rhombohedral Al$_2$Co$_{15}$Ce$_2$ (R-3m, #166) by r²SCAN => crystal density 8.19 g/cm^3, energy relative to competing phases 44 meV atom⁻¹, cohesive energy per atom 4.64 eV per atom, density of states at the Fermi energy 0.74 per eV per atom
B2 CoFe (Pm-3m, #221) by r²SCAN => formation energy -0.22 eV per atom
monoclinic TlCrS$_2$O$_8$ (C2/m, #12) by r2SCAN+U, with HSE06's ε∞ => static dielectric constant 9.2
rhombohedral Ho$_2$GeBr$_2$ (R-3m, #166) by HSE06 => longitudinal electron mobility μ$_n$ in the channel 130 cm2/V·s, 1/τ$_{POP}$ of channel electrons 61.5 per ps